At the r2SCAN level, CuGaO₈W₂ (space group C2/c) shows a CBM effective mass of 1.83 m_0. At the r²SCAN+D3(BJ) level, Hf₃S₄Se₂ (space group C2/m) (remark: doubtful) shows a CBM effective mass of 0.58 m_0.